formula	symmetry	system	method	remark	result	observed
Ca3N2	P-3m1	-	DFT-LDA	doubtful: it includes the strain energy of another functional's geometry	formation energy -1.0 eV/atom	Ca3N2 (Ia-3): formation enthalpy = -103.2 kcal/mol
Ti2ZnN MAX phase	-	Ir substituting for Zn, 1 in every 8 substituted	DFT (PBEsol)	-	density of states within about 0.4 eV of the Fermi level 0.592 states/eV per atom	-
Ni3Au2In2	R-3m, #166	-	MACE-MPA-0 (machine-learned potential)	-	bulk modulus 113 GPa	-
HfZr2TaSe8	P2/m, #10	S substituting for Se (site 3 of 4), 1 in every 16 substituted	HSE06 hybrid DFT	-	density of states within about 0.4 eV of the Fermi level 0.237 states/eV per atom	-
Mg2La3Ag	P4/mmm, #123	Au substituting for Ag, 1 in every 4 substituted	DFT (PBEsol)	-	substitution energy -1.1 eV	-
PtBr2I2	C2/m	S substituting for Br, 1 in 10	r2SCAN0	doubtful	calculated widest gap near the Fermi level 1.462 eV; calculated gap between filled and empty levels 1.462 eV	-
NiCuAl	Cmcm, #63	(001) facet, 7.6 Å slab	HSE12s	-	work function 4.7 eV	-
Pd2Cu13	P-1	-	HSEsol	-	density of states within about 0.4 eV of the Fermi level 0.233 states/eV per atom	-
elpasolite Rb2NaErF6	-	Lu substituting for Er, 1 in every 4 substituted	PBEsol0	-	calculated widest gap near the Fermi level 8.108 eV; calculated gap between filled and empty levels 8.108 eV; net spin moment of the cell 9 μB; largest spin moment on one atom 2.956 μB	-
MgCd2Zn3Se6	Cm, #8	neutral O interstitial, 36-atom supercell, elemental reference states	DFT (PBEsol)	-	formation energy -0.4 eV	-
RuNi2Cu	P-6m2	(11-20) surface, 3.8 Å film	DFT (PBEsol)	-	magnetic moment 0.3 μB/atom	-
Mg3GaAlN4	Cc, #9	-	GW (G0W0@r2SCAN)	-	calculated widest gap near the Fermi level 3.599 eV; calculated gap between filled and empty levels 3.599 eV	-